{"compound": "Ba7Ca16CdBr48", "space_group": "P31m, no. 157", "method": "r²SCAN0", "total magnetic moment per atom [μ_B/atom]": 0.00}
{"compound": "Gd2MgSiO6", "space_group": "P21/c, no. 14", "method": "DFT-r2SCAN", "total magnetic moment per atom [μ_B/atom]": 0.00}